First-principles data

DD-RSH-CAM predicts that AgMgCuS2 in Pccm (at 1.5 GPa) has a computed min. direct gap of 3.661 eV.